triclinic MgMo3S4 (No. 2), vacancy on the S sublattice, lattice site 2i, frac. coords [0.4, 0.21, 0.14] by r²SCAN with HSE06 band edges -> 300 K emission peak width (FWHM) for capture of a VBM hole by the -1 charge state 0.33 eV